Computed values

Calculations on BaPdO3 (space group P63mc, No. 186) with hybrid DFT (HSE06) yield an average electron effective mass of 1.44 mₑ. With DFT (r2SCAN), we obtain for ordered In0.8Al0.2P0.6Sb0.4 (space group I-4m2, No. 119) an average electron effective mass of 0.06 mₑ. With r2SCAN-L, we obtain for ordered Sn0.25Si0.75O2 (space group P3, No. 143) an average electron effective mass of 0.78 mₑ. With r2SCAN+rVV10, we obtain for GeAsF5 (space group P1) an average electron effective mass of 1.35 mₑ. Calculations on ZrSn2PtSe8 (space group C2, No. 5) with BEEF-vdW yield an average electron effective mass of 0.73 mₑ. Calculations on CaMnF6 (space group C2/m, No. 12) with vdW-DF-cx (remark: doubtful) yield an average electron effective mass of 5.19 mₑ. Calculations on ordered MgS0.2Te0.6Se0.2 (space group Cm, No. 8) with TASK yield an average electron effective mass of 0.46 mₑ. With DFT-PBEsol, we obtain for Cd4ZnHgS4Se2 (space group Cm, No. 8) an average electron effective mass of 0.08 mₑ. With MS0, we obtain for ordered In1.5Ga0.5ScP3 (space group C222, No. 21) an average electron effective mass of 0.42 mₑ. With rev-vdW-DF2, we obtain for GeSSe (space group P21/c) an average electron effective mass of 0.52 mₑ. With DFT (r2SCAN), we obtain for Ca2MgTeS2 (space group Immm, No. 71) (remark: doubtful) an average electron effective mass of 0.45 mₑ. With mBEEF, we obtain for K2PbSn2Se4 (space group C2/m, No. 12) an average electron effective mass of 0.32 mₑ. Calculations on FrLiPo (space group P4/nmm, No. 129) with DFT-PBEsol yield an average electron effective mass of 0.13 mₑ. With r2SCAN+D3(BJ), we obtain for Al2Se5 (space group Cc, No. 9) an average electron effective mass of 0.48 mₑ. With DFT (r2SCAN), we obtain for GaB3N3P (space group P3m1, No. 156) (remark: doubtful) an average electron effective mass of 0.38 mₑ. Calculations on B2NP (space group Pmn21, No. 31) with hybrid DFT (HSE06) (remark: doubtful) yield an average electron effective mass of 0.65 mₑ.